rock-salt ThC (space group Fm-3m), (001) surface, 10.6 Å film by r2SCAN => vacuum work function 2.9 eV
Au$_{5}$BiMg (space group P4/mmm) by optB88-vdW => electronic DOS in a window of about ±0.4 eV centered on the Fermi energy 0.363 states/eV per atom
(101) Mo$_{4}$Nb surface (space group I4/m), 8.6 Å film by PBEsol => electronic DOS in a window of about ±0.2 eV centered on the Fermi energy 0.805 states/eV per atom
Mg$_{2}$Pd$_{8}$Pt$_{3}$ (space group P$\bar{1}$) by r2SCAN+SOC => electronic DOS in a window of about ±0.4 eV centered on the Fermi energy 0.995 states/eV per atom
Li$_{4}$MoO$_{5}$ (space group P$\bar{1}$), bromine substitutional on oxygen (site 2 of 5), 1 in 20 by BEEF-vdW => net μ$_{spin}$ per cell 0.999 μ_B
Au$_{3}$C$_{6}$CsK$_{2}$ (space group C2/m) by PBEsol (remark: doubtful: it relaxed to a cell whose proportions differ from the given one's by over 8%) => orientationally averaged effective hole mass (harmonic average) 0.700 mₑ, enthalpy of mixing ΔH$_{mix}$ from the P4/mmm end members CsAuC$_{2}$ and KAuC$_{2}$ 11.84 meV atom⁻¹
CsAsF4 (space group C2) by PBEsol => energy at which optical absorption first reaches 10 per micrometre 4.981 eV, R at 589 nm 5.402 %, refractive index at a wavelength of 589 nm 1.606, extinction coefficient at 589 nm 0.000, refractive index at a wavelength of 193 nm 2.114, extinction coefficient at 193 nm 0.265
chalcopyrite CuAlS2 (space group I-42d), P substituting for Cu, 1 in 8 by r2SCAN => substitution energy 3.4 eV
(010) Li$_{2}$Na$_{2}$NpO$_{5}$ surface (space group Cm), 4.5 Å film by HSE12s => E$_{vac}$ − E$_{CBM}$ 1.7 eV
NpS$_{2}$ (space group P4/nmm), arsenic substitutional on sulfur (8-fold site), 1 in 16 by HISS => net μ$_{spin}$ per cell 31 μ_B, maximum local spin moment 3.586 μ_B
(11$\bar{2}$0) AsB$_{4}$PSb$_{2}$ surface (space group R3m), 8.7 Å film by vdW-DF2 => ionization potential 5.3 eV
AuInSn (space group F$\bar{4}$3m), mercury substitutional on indium, 1 in 8 by LDA (remark: doubtful: it includes the strain energy of another functional's geometry) => substitution energy 0.2 eV
Ga$_{2}$Se$_{2}$Te (space group I4$_{1}$md), chromium substitutional on gallium, 1 in 16 by HSE06 => cell length a 7.395 Å, length of lattice vector c 10.83 Å, doped-site bond distance d$_{avg}$, averaged over the 4 nearest neighbours 2.497 Å, change in cell volume per atom 0.300 %
NiAs-type AuSn, rhenium substitutional on tin, 1 in 16 by HISS => electronic DOS in a window of about ±0.4 eV centered on the Fermi energy 0.275 states/eV per atom, spin polarisation of the electronic states near the Fermi level 2.35 %, maximum local spin moment 3.715 μ_B
Ba2LaTaO6 (space group R-3), Pb substituting for Ta, 1 in 4 by HSE06 (remark: doubtful: it includes the strain energy of another functional's geometry) => substitution energy 10.5 eV
TaV3Te8 (space group P-6m2), As substituting for Te (site 4 of 4), 1 in 24 by HISS (remark: doubtful: the cells may be in different spin or electronic states, so their differences needn't come from the stated change) => net μ$_{spin}$ per cell 13.61 μ_B, maximum local spin moment 1.995 μ_B
LaAuGe, (11-20) film, about 9 Å thick (on the ordered crystal's own axes), with Cu for the outermost Au by HISS => theoretical VBM–CBM gap 0.0 eV
Sr2MgCu3As4 (space group C222), Mn substituting for Cu (5-fold site), 1 in 9 by r2SCAN+rVV10 (remark: doubtful) => spin polarisation of the electronic states near the Fermi level -7.20 %
Cd$_{4}$S$_{6}$SeZn$_{3}$ (space group R3m), neutral selenium-on-sulfur antisite defect (site 1 of 6), 42-atom cell, from the pure elements by PET-OMat-S (machine-learned potential) => formation energy E$_{f}$ 0.2 eV
CuIn$_{2}$Pd$_{5}$ (space group Pbam) by r2SCAN => electronic DOS in a window of about ±0.4 eV centered on the Fermi energy 0.349 states/eV per atom
Al$_{3}$Pd$_{3}$PtSi (space group R3), nickel substitutional on platinum, 1 in 4 by HSE06 (remark: doubtful: it includes the strain energy of another functional's geometry) => substitution energy 1.0 eV
TaFeGe (space group P63mc), Mo substituting for Ta, 1 in 12 by HSE06 (remark: doubtful: it includes the strain energy of another functional's geometry) => substitution energy 0.9 eV
PdTe$_{6}$V$_{2}$ (space group C2/m), isolated sheet, 1 layer by r2SCAN+D3(BJ) => formation energy -0.3 eV/atom
Al$_{3}$CoNiW$_{3}$ (space group P$\bar{6}$2c) by SOGGA (remark: doubtful: it includes the strain energy of another functional's geometry) => enthalpy of mixing ΔH$_{mix}$ from the P$\bar{6}$2m end members W$_{3}$Co$_{2}$Al$_{3}$ and W$_{3}$Ni$_{2}$Al$_{3}$ 5.877 meV atom⁻¹
AmCO$_{5}$Rb (space group P6$_{3}$/mmc), neutral oxygen vacancy (4-fold site), 48-atom cell by N12 => net μ$_{spin}$ per cell 26 μ_B, maximum local spin moment 5.767 μ_B
AlN$_{7}$Sc$_{6}$ (space group Immm), hafnium substitutional on scandium (site 2 of 3), 16.7% Hf by HSE06 => theoretical largest gap near E$_{F}$ 0.817 eV, theoretical ε(lowest unoccupied) − ε(highest occupied) 0.000 eV
(010) HfIn$_{2}$O$_{7}$Si surface (space group Cm), 4.4 Å film by HISS (remark: doubtful: it includes the strain energy of another functional's geometry) => surface energy γ 1.3 J/m²
Ga$_{4}$Pd$_{3}$Y (space group P4/mmm), zinc substitutional on gallium, 1 in 16 by PBEsol => electronic DOS in a window of about ±0.4 eV centered on the Fermi energy 0.473 states/eV per atom
Cu2C3S3 (space group P-1), Si substituting for C (site 3 of 3), 16.7% Si by vdW-DF3-opt2 => electronic DOS in a window of about ±0.4 eV centered on the Fermi energy 0.254 states/eV per atom
(110) LiNaSe$_{2}$Zn surface (space group C2/m), 3.8 Å film by PBEsol => theoretical VBM–CBM gap 2.7 eV
Mo$_{2}$S$_{8}$TaV (space group P3m1), neutral sulfur vacancy (site 6 of 8), 36-atom cell by HSE06+D3(BJ) => electronic DOS in a window of about ±0.4 eV centered on the Fermi energy 0.126 states/eV per atom, maximum local spin moment 1.112 μ_B
Al$_{8}$Ni$_{3}$ (space group C2/m), copper substitutional on nickel (next to 12 Al), 1 in 9 by OFR2 => electronic DOS in a window of about ±0.4 eV centered on the Fermi energy 0.462 states/eV per atom